DFT results

With r²SCAN on r²SCAN+rVV10 geometries, we obtain for a Cl atom (bonded to Mo; one of 4 alike) of intact adsorbed MoOCl4 on amorphous SiO$_{2}$ with 4.1 OH groups/nm² (coverage 0.69 per nm²) (remark: one small patch, and a learned potential made the glass; the surface is metastable, as it has a lower form) a Bader atomic charge q(Cl) in the electronic ground state of -0.44 e, a Q$_{Bader}$ of Cl (final state, incl. core-hole charge) of 0.10 e, a Bader electron gain ΔN of the adsorbate in response to core ionization (overestimates the transferred charge) of 0.07 and a CLS_max − CLS_min for Cl 2p3/2 over like atoms (initial state) of 0.39 eV.
With r²SCAN, we obtain for an O atom (bonded to 3 In and 1 Ga; 3.10 Å from the defect) at interstitial H (charge -1; as H on metal; nearest metals Ga at 1.8 Å, In at 2.0 Å, Ga at 2.9 Å, In at 2.9 Å and In at 3.0 Å) in amorphous InGaZnO4 (remark: such values missed their lab check; a learned potential made the glass; usually not the lowest form at this charge) a ¹⁷O quadrupolar coupling constant C_Q of -1.73 MHz and an electric field gradient asymmetry parameter of 0.53.
With r²SCAN+rVV10 on r²SCAN geometries, we obtain for (0001) cleavage of Si$_{3}$N$_{4}$ (space group P6$_{3}$/m, hexagonal) (β-Si3N4-type structure, cut between atomic planes 1.45 Å apart, with Si and N outermost on both sides) (remark: not checked against measurements; may depend on the slab's thickness) a relaxed W$_{sep}$ (1×1 cell, total for the two surfaces) of 6.07 J/m².
Calculations on V_N near the Al$_{2}$O$_{3}$/Al$_{0.25}$Ga$_{0.75}$N(0001) interface (1.5 Å into the Al0.25Ga0.75N from interface 1, the Ga face, (0001), of Al0.25Ga0.75N against Al2O3, at a site bonded to 1 Al + 3 Ga) with HSE (remark: one site in one model; a metastable level; this method missed its lab check) yield an E(0/-1) − E$_{V}$, with E$_{V}$ of Al$_{0.25}$Ga$_{0.75}$N of 3.33 eV, a thermodynamic transition level (0/-1), energy below the conduction band edge of Al$_{0.25}$Ga$_{0.75}$N of 0.39 eV, a trap energy E$_{T}$ − E$_{V}$ for the 0/-1 transition, with respect to the a-Al$_{2}$O$_{3}$ valence band of 3.55 eV and an E$_{C}$ − E$_{t}$ (0/-1, a-Al$_{2}$O$_{3}$) of 1.89 eV.
With harmonic transition-state theory on optB88-vdW//rev-vdW-DF2, we obtain for bond scission in RuH$_{2}$(PF$_{3}$)$_{4}$* to give RuH$_{2}$(PF$_{3}$)$_{3}$* and PF$_{3}$* on Ru(0001) with a pre-existing CO adlayer of density 5.7 nm⁻² (1.59 nm² cell) (remark: the same calculation in rev-vdW-DF2 missed its lab check on clean surfaces' barriers; it may split as it lands; further bonds break past the saddle) a log10(k$_{f}$/s⁻¹) at 200 °C of 12.1, a log10(k$_{f}$/s⁻¹) at 300 °C of 12.2 and a log10(k$_{f}$/s⁻¹) at 400 °C of 12.3.
Calculations on the surface reaction CH2C(O)CHCHCHC_ads → CH2C(O)CCHCHC_ads + H_ads on single-crystal Rh(211) with rev-vdW-DF2 yield a C-H bond length in the transition state (breaking bond) of 1.67 angstrom, an absolute value of the transition-state imaginary frequency, frozen slab of 774 cm⁻¹, a transition-state net Bader charge of the adsorbate of -0.93 e and a ΔZPE‡ (forward) of -0.16 eV.
Calculations on a B1-MgO/B1-BeO (001) superlattice (2 and 2 cation planes in turn, stress-free, space group P4/nmm, pseudocubic axes a ≤ b) with LDA (remark: the same calculation in PBEsol on the r2SCAN+rVV10 structure missed its lab check; the rock-salt cell is probably only metastable; the structure is a saddle, not a minimum) yield an aa component of the electronic dielectric tensor of 3.49, a clamped-ion permittivity along the b axis of 3.49 and an optical permittivity ε$_{∞}$ along c of 3.31.
Calculations on the reaction Hf(OtBu)4 → Hf(OtBu)3* + OtBu* (Hf(OtBu)4 = tetrakis(tert-butoxo)hafnium) on clean Mo(110) surface (1.54 nm² cell) with RPBE//r²SCAN+rVV10 (remark: r2SCAN+rVV10 missed its lab check on barriers) yield a barrier height measured from the adsorbed state of 0.15 eV and an E$_{TS}$ − E(separated reactants) of 1.89 eV.
With r²SCAN+rVV10, we obtain for the reaction ZrBr3* + F* → Zr vacancy + ZrFBr3(g) at a top Zr atom (originally bonded to 6 F) on β-ZrF$_{4}$ ($\bar{1}$11) surface (1.80 nm² cell) (remark: not checked against measurements; a state may be metastable) an energy cost of releasing the etch product from the surface into the gas phase of 1.96 eV.
With rev-vdW-DF2, we obtain for CH$_{3}$CH(CH$_{3}$)NCH$_{2}$ adsorbate on CoSi$_{2}$(111), Si-terminated (remark: this method missed its lab check on binding energies) a harmonic Gibbs free energy of adsorption at 10 Pa and 200 °C of -0.06 eV, a harmonic Gibbs free energy of adsorption at 10 Pa and 300 °C of 0.24 eV and a harmonic Gibbs free energy of adsorption at 10 Pa and 400 °C of 0.52 eV.
With r²SCAN + Boltzmann transport, we obtain for bcc W(110) with one adsorbed F atom per cell (114 Å² surface cell) (remark: this method missed its lab check) a diffuse scattering fraction 1 - p (0 for specular scattering) of 0.260, a surface-scattering contribution to the resistivity–thickness product per surface, thick-film limit, averaged over current directions of 3.78 μΩ cm nm, a one surface's contribution to (ρ − ρ$_{0}$)d in a thick film with current along [001] of 4.98 μΩ cm nm, a one surface's contribution to (ρ − ρ$_{0}$)d in a thick film with current along [1$\bar{1}$0] of 2.58 μΩ cm nm, a σ$_{diff}$ per defect of 24.9 Å² and a defect-induced increase in the resistivity-thickness product, scaled to a defect density of 1 nm⁻² of 3.62 μΩ cm nm.
Calculations on a free-standing (111) film of 4 cation layers cut from polar orthorhombic (Pca21) HfO2 (polar axis c, 1×2 cell, with 1 × (O²⁻ added on the positive face and O²⁻ taken off on the negative face) per 90 Å² cell) with r²SCAN+rVV10 (remark: not checked against measurements) yield a surface formation energy (mean of both faces) of 1.68 J/m², an energy measured from that of the bulk P21/c monoclinic structure of 634.4 meV per cation, a total energy of the corresponding bulk phase relative to the bulk m-phase (P21/c) of 44.8 meV per cation, a reaction energy per pair of charges placed on the surfaces, relative to the clean slab (negative if favourable) of -0.453 eV, a vacuum level difference between the polar faces (positive minus negative) of 0.36 eV and a ΔIP vs. bare film (bulk VBM reference, mean of both surfaces) of 0.06 eV.
Calculations on B–O bond cleavage in B(OH)$_{2}$-OB(OH)$_{2}$ (a cluster model of B$_{2}$O$_{3}$) by HF in aqueous solution (3 further explicit waters, etchant at 1 mol/L, associative path) with ωB97M-V/SMD//B3LYP-D4 (remark: this method missed its lab check; in ωB97M-V/SMD it lies below a neighboring minimum, so is no barrier from that side) yield a relative Gibbs energy of TS2 (hydrogen transfer, 25 °C, separated reactants as zero) of 27.4 kJ/mol.
With PBEsol ΔSCF on HSE06 geometries, we obtain for an O atom (bonded to 2 Si at 1.59 to 1.67 Å with an angle of 144°; 1.6 Å from the defect's centre; 0.2 Å into the Si from the interface) at a Si dangling bond (backed by two Si and one O) (charge +1; 1.1 Å into the Si from the interface) in a stack of HfO$_{2}$/Si(001) stack (remark: atoms' shifts narrowly missed their lab check; one small model of the interface; includes this model's interface dipole) a ΔE$_{B}$(O 1s) referenced to the average line position inside the a-HfO$_{2}$ layer without the defect of 1.09 eV, an initial-state component of the O 1s binding-energy shift, referenced to the average peak position inside the pristine a-HfO$_{2}$ of 1.20 eV and a total minus initial-state O 1s BE shift, both measured from the mean line inside the amorphous HfO$_{2}$ with the defect absent of -0.11 eV.
Calculations on P_Ta in TaSi$_{2}$(10$\bar{1}$2) (Si-terminated, site depth 3.3 Å) (P relaxes off the site) with r²SCAN+rVV10 on rescaled rev-vdW-DF2 geometries (remark: the same calculation in rev-vdW-DF2 missed its lab check on pure metals; metastable, as a structure with a displaced host atom lies lower; reference state: metastable, as a structure with a displaced host atom lies lower) yield a segregation energy relative to the equivalent site 4.2 Å below the surface (negative if this site is favored) of -0.58 eV.
Calculations on the isolated neutral Se–Bi diatomic system (lowest electronic state found, head-on collision, by centre-of-mass energy) with scalar-relativistic Hartree-Fock (remark: not checked against measurements; lacks spin-orbit coupling, which matters here) yield a classical turning point at 1 eV of 2.094 angstrom, a classical turning point at 3 eV of 1.977 angstrom, a classical turning point at 10 eV of 1.765 angstrom, a classical turning point at 30 eV of 1.518 angstrom and a classical turning point at 100 eV of 1.219 angstrom.